Au2Cu8Si (C2/m) | SevenNet-l3i5 (machine-learned potential) | Hill shear modulus 24.53 GPa | Young's modulus (Voigt–Reuss–Hill average) 69.55 GPa | Poisson's ratio (Voigt–Reuss–Hill average) 0.418 | longitudinal wave speed c_L in a polycrystal 4.021 km/s | v_t (polycrystal) 1.511 km/s | θ_D from elastic constants 216.7 K
FeZn (P4/mmm), (110) surface, 10.7 Å film | DFT-HSE06 | magnetic moment 1.4 μB/atom
Zr3MoAl2N2 (11-20) surface (P3m1), 7.9 Å thick film | DFT-r2SCAN | DOS near E_F (about ±0.2 eV) 0.522 states/eV per atom
VNbO4 (001) surface (I41/a), 12.6 Å thick film | DFT-HSE06 | magnetic moment 0.3 μB/atom
Ca2LaCu (110) surface (P4mm), 5.1 Å thick film | DFT-HSE06 | calculated E_gap 0.0 eV
Sr2IrNi (R3m), Pd at the Ir position (PdIr), sublattice concentration 1/7 | r2SCAN+rVV10 | DOS near E_F (about ±0.4 eV) 1.011 states/eV per atom
Ta4Cr, (100) surface slab, approximately 7 Å thick, {210} in cubic notation, with vanadium replacing the outermost tantalum | DFT-HSE06 (remark: doubtful) | electron work function 3.7 eV
ScZr3Sn2 (P-4m2), Sb at the Sn position (SbSn), sublattice concentration 1/8 | DFT-PBEsol | DOS near E_F (about ±0.4 eV) 0.871 states/eV per atom